Calculated properties

formula	symmetry	case	method	result
rhombohedral Li2ScVRh4	R-3m	-	GGA-PBE	DOS near EF (about ±0.2 eV) 0.608 states/eV per atom
cubic K2AgLuCl6	Fm-3m	external pressure of 1 GPa	r²SCAN	atomic volume 28.0 Å³ per atom
trigonal Hf2SnO6	P-3m1	-	GGA-PBEsol	direction-averaged hole mass mh (harmonic mean) 0.978 m₀
tetragonal Ag2ZnSnS4	I-4	-	GGA-PBEsol	direction-averaged hole mass mh (harmonic mean) 0.189 m₀